{"formula": "Ca6Ge2O", "sg": "P21/c, no. 14", "case": "F dopant on an O site, substitution level 1/4", "xc": "DFT-r2SCAN", "substitution energy [eV]": 1.1}
{"formula": "Cd4S3Te", "sg": "R3m, no. 160", "case": "As dopant on a S site (site 2 of 3), substitution level 1/12", "xc": "DFT (LDA)", "remark": "doubtful: it includes the strain energy of another functional's geometry", "substitution energy [eV]": 1.9}
{"formula": "cubic K2MnF6", "case": "Sr dopant on a K site, substitution level 1/8", "xc": "DFT-r2SCAN", "remark": "doubtful", "substitution energy [eV]": -2.5}
{"formula": "ThSi2-type YSi2", "sg": "I41/amd, no. 141", "case": "Pd dopant on a Si site, substitution level 1/20", "xc": "DFT-r2SCAN", "substitution energy [eV]": -2.8}